Simulation summary

Ge–Ge bond-breaking reaction of N(CH$_{3}$)$_{4}$⁺/OH⁻ with GeH(GeH$_{3}$)$_{2}$-GeH$_{3}$, a cluster model for germanium, in water, 3 further explicit waters, etchant at 1 mol/L, its parts already together, direct path with no adduct by LC-ωPBE-D3(BJ)/SMD//B3LYP-D4 (remark: this method missed its lab check; the change with temperature is unreliable; ωB97M-V's barriers for Ge and SiGe are far above those from measured etch rates) => log10 of the Eyring rate constant per bond (s⁻¹) at 80 °C and 1 M preassociated etchant -5.0
fluorinated m-HfO$_{2}$($\bar{1}$11) slab with 18.3 F atoms per nm² of surface, O atom (bonded to O, and to Hf of the surface) of intact adsorbed O3, coverage 0.76 per nm² by r²SCAN+rVV10 (remark: the surface is metastable, as it has a lower form) => O-O bond distance 1.27 Å, d(O–Hf_surf) 2.60 Å, vertical distance above the highest heavy atom of the adsorbate-free surface 0.3 Å
alpha-Al2O3 (R-3c), Cl on O's site next to Mg on Al's site, in its lowest form at each charge by DFT-r2SCAN (remark: not checked against measurements) => relaxation volume in charge state 0 15.2 Å3, rate of change of formation energy with (001) in-plane biaxial tensile strain at charge 0 -392 meV/%, minimum ∂E$_{form}$/∂ε over orientations, uniaxial tension along [100] with lateral relaxation, charge state 0 -151 meV/%, rate of change of the formation energy with uniaxial-stress tensile strain along [100], q = 0, highest value over orientations -123 meV/%
Ge-doped Σ5 (001) twist grain boundary in fcc Rh, substituting on the most compressed Rh site, one solute atom per 0.72 nm² by DFT-r2SCAN (remark: this method missed its lab check) => solute segregation energy, referenced to a substitutional site in bulk Rh (negative values favour segregation) -0.01 eV
(0001) face of beta-Si$_{3}$N$_{4}$ carrying 6.0 NH$_{2}$ sites and 6.0 NH sites per nm², band of the rock of CH2 bonded to two C (mixed with the rock of CH3 bonded to C; one mode per cell) at the reacting site after the step N-H* + Ru(EtCp)(dmpd) → N-Ru(EtCp)* + Hdmpd (dmpd = 2,4-dimethylpentadienyl), 1.5 nm² cell by rev-vdW-DF2 (remark: such values missed their lab check in r2SCAN+rVV10; the product may have lower forms) => harmonic vibrational frequency 775 1/cm
the aqueous equilibrium [Cd(C2O4)(H2O)4] + C2O4²⁻ ⇌ [Cd(C2O4)2(H2O)2]²⁻ + 2 H2O, ligand, in any protonation state: oxalate by DLPNO-CCSD(T)/CBS//B3LYP-D4 plus ωB97M-V/SMD solvation with no outer waters (remark: the same calculation in ωB97M-V/SMD missed its lab check; the method's mean absolute error on like measurements is 9.5 log units) => log10 of the stability constant at 25 °C 10.2
initially bare Al(111), then modified (added Cl: 14.5 per nm²), recoil ejection of Al2Cl6 from the surface, kick along the outward normal to the group Al2Cl6 as a whole, which has 1 Al-Cl bond to the surface and whose Al lies 1.21 Å below the highest atom, 0.83 nm² cell at 0 K, one trajectory after a recoil of 4.544 eV, the departing fragment being the kicked atoms with any ligands that hung on them, less any that have broken away by r²SCAN molecular dynamics (remark: the fragment may still share charge with the slab where its flight was stopped) => m$_{sph}$ of the departing fragment at t = 31.23 fs 0.00 μ_B, m$_{sph}$ of the departing fragment at t = 62.4 fs 0.00 μ_B, m$_{sph}$ of the departing fragment at t = 101.36 fs 0.00 μ_B, m$_{sph}$ of the departing fragment at t = 140.32 fs 0.00 μ_B, m$_{sph}$ of the departing fragment at t = 179.27 fs 0.00 μ_B, m$_{sph}$ of the departing fragment at t = 222.13 fs 0.00 μ_B
ordered Hf$_{0.5}$Zr$_{0.5}$O$_{2}$ (Pc, monoclinic), Va$_\text{O}$–W$_\text{Hf}$, polar orthorhombic phase, Hf and Zr in alternate (001) planes, charge 0, spin 1, on the O site with 2 Hf and 2 Zr at a mean 2.19 Å, about C1 symmetry, nucleus: W with 6 O at 2.07 to 2.17 Å, part of the defect and with the most spin by r²SCAN on HSE06 geometries => integrated spin magnetization in the atom's Voronoi volume 1.563 electrons
the reaction H2O* + O* → 2 OH* on Si-terminated NbSi2(10-12) precovered with 13.7 O per nm², 1.53 nm² cell by rev-vdW-DF2 (remark: not checked against measurements; the surface itself rearranges; the layer rearranges into a lower form than its reference; the layer rearranges into a higher form than its reference, and a lower one may exist; the layer has a lower arrangement that the search missed; may include a further rebuilding of the surface) => energy of reaction with all species adsorbed separately -2.77 eV
non-crystalline In-Ga oxide of metal composition In:Ga = 3:1, O atom (bonded to 4 In at 2.07 to 2.35 Å), defect-free, quenched sample 7 by HSE06 on r²SCAN geometries (remark: such values missed their lab check; a learned potential made the glass) => ¹⁷O NMR quadrupolar coupling parameter C_Q 2.08 MHz
Ru(0001) with 0.25 ML of O in hcp hollows, (2×2), band of the antisymmetric C-H stretch of CH3 bonded to O (2 modes per cell) at the reacting site after the step MeOH → OMe* + H* (MeOH dissociates at a bond to H), 1.0 nm² cell by r²SCAN+rVV10 (remark: such values missed their lab check in r2SCAN+rVV10; the product may have lower forms) => intensity-weighted mean harmonic frequency 3100 1/cm, Morse estimate of the anharmonic vibrational wave number 2970 1/cm, harmonic wavenumber ν̃ of the deuterated analogue (D instead of H) 2302 1/cm
non-crystalline In-Zn oxide of metal composition In:Zn = 5:1, In atom (bonded to 5 O; to 6 O without the defect; 2.46 Å from the defect) at an O vacancy holding one H (charge +1; as H on metal; the missing O was bonded to 4 In; nearest metals In at 2.0 Å, In at 2.3 Å, In at 2.5 Å, In at 2.9 Å and Zn at 3.4 Å) by DFT-r2SCAN (remark: such values missed their lab check, which had only other elements; a learned potential made the glass) => ¹¹⁵In NQCC (C_Q) -254 MHz, asymmetry parameter of the nuclear quadrupole interaction 0.75
H/GaN(000$\bar{1}$), reaction Zn(C2H5)2(g) + H* → ZnC2H5* + C2H6(g) (exchange with a surface group; the molecule's C atom bonds to the surface group's H atom, and the rest of the molecule stays on the surface) at a surface N atom, H on three top atoms in four, 1.05 nm² cell by transition-state theory on RPBE//r²SCAN+rVV10 (remark: not checked against measurements) => log10(rate/s⁻¹) per free site from the gas at 1 Torr, 700 °C -5.8, log10(rate/s⁻¹) per free site from the gas at 1 Torr, 900 °C -4.7, log10(rate/s⁻¹) per free site from the gas at 1 Torr, 1100 °C -3.9
1,3-cyclohexadiene overlayer on iridium(100), 1.86 nm² cell, chd: 1,3-cyclohexadiene by rev-vdW-DF2 (remark: a forced packing, past saturation) => work function at a coverage of 3.2 per nm² 4.09 eV, average net Bader charge on each adsorbate at 3.2 nm^-2 -0.26 e, work function at a coverage of 4.3 per nm² 4.03 eV, average net Bader charge on each adsorbate at 4.3 nm^-2 -0.24 e
gaseous SnF3Br, name: bromotrifluorotin by G0W0@ωB97X-D3(BJ)//ωB97X-D3(BJ) => binding energy of occupied level 1 counted down from the HOMO, degenerate levels counted once 12.5 eV
amorphous phase of In-Ga-Zn-O with 2:1:1 cation stoichiometry, O atom (bonded to 3 In; 2.99 Å from the defect) at an O vacancy holding two H (charge 0; as two H on metals; the missing O was bonded to 3 In; nearest metals In at 1.9 Å, In at 2.1 Å, In at 2.3 Å, In at 3.1 Å and Ga at 3.4 Å) by HSE06 on r²SCAN geometries (remark: such values missed their lab check; a learned potential made the glass) => ¹⁷O NMR quadrupolar coupling parameter C_Q 4.29 MHz